Simulation summary

Formula	Space group	System	Functional	Mean screening shift of Mg 2p3/2 [eV]
MgCdTeSe	R3m	element: Mg	r2SCAN	1.21